Computed values

RPA@r²SCAN predicts that Sn2SiTe2SeS in Cm, monoclinic (remark: doubtful: the cell and its end members may not have kept one structure) has a mixing energy relative to Sn2SiSe3S and Sn2SiTe3S in the Cm structure of 24.32 meV/atom.